Simulation summary

With r2SCAN+U and HSE06, we obtain for VAlY2O6 in P2_1/c, no. 14 a highest polar longitudinal frequency of 747 cm-1.

Calculations on ordered Mg0.5Cd0.5SnAs2 in I-4, no. 82 with r2SCAN and r2SCAN+rVV10 yield a highest polar longitudinal frequency of 299 cm-1.